{"formula": "CaNiSn", "sg": "#129", "xc": "PBEsol", "formation energy [eV per atom]": -0.5}
{"formula": "La3Pd4Zn4", "sg": "Immm", "xc": "SevenNet-0 (machine-learned potential)", "formation energy [eV per atom]": -0.7}
{"formula": "MgTiO3", "sg": "P4mm", "xc": "r²SCAN+D3(BJ)", "formation energy [eV per atom]": -3.0, "experiment": "MgTiO3 (geikielite, rhombohedral, R-3): formation enthalpy -1573 kJ/mol (298 K)"}
{"formula": "Ti2Pt2S3Se5", "sg": "#6", "xc": "rev-vdW-DF2", "formation energy [eV per atom]": -0.8}
{"formula": "V2Cu3Ni3", "sg": "Pmmm", "xc": "r2SCAN", "formation energy [eV per atom]": 0.1}
{"formula": "C22H12Se4", "sg": "P-1", "xc": "rev-vdW-DF2", "remark": "doubtful: it includes the strain energy of another functional's geometry", "formation energy [eV per atom]": 0.1}
{"formula": "C14H24Si2", "sg": "C2/m", "xc": "PET-OMAD-S+D3(BJ) (machine-learned potential)", "formation energy [eV per atom]": -0.1}
{"formula": "Hf2RuAl3", "sg": "#194", "xc": "r2SCAN", "formation energy [eV per atom]": -0.7}